Simulation summary

Q: What does PBEsol give for a sheet of WSSe (+1.5% uniaxial strain along a shortest lattice vector)?
A: The energy relative to the unstrained cell is 2.577 meV/atom and the uniaxial stress, positive in tension is 1.927 N/m.

Q: What does PBE give for rhombohedral Ag1 Au3 Sn4 (space group R3) (-0.5% biaxial strain in the (0001) plane)?
A: The lattice constant a is 8.711 Å, the lattice constant c is 8.351 Å, the density is 10.65 g/cm³, the mean distance to the nearest neighbour is 2.890 Å, the shortest distance from Ag to its first shell of neighbours is 2.984 Å and the longest distance from Ag to its first shell of neighbours is 3.203 Å.

As measured, ZnSe (P63mc) has a band gap of 2.8 eV (wurtzite, 300 K, direct).
Q: What does PBE0 give for hexagonal zinc selenide?
A: The calculated smallest direct gap is 2.699 eV.

Q: What does HSE06 give for a 2D sheet of Cd1 Cl4 Mg1?
A: The ionization potential is 8.84 eV.